Simulation summary

formula & functional & remark & barrier to pass through the sheet from where it lands [eV] \\
\hline
one V atom on free-standing monolayer h-BN with a single B vacancy whose 3 rim atoms are replaced by O & r²SCAN+rVV10 & not checked against measurements; assumes that the spin changes freely & 1.79 \\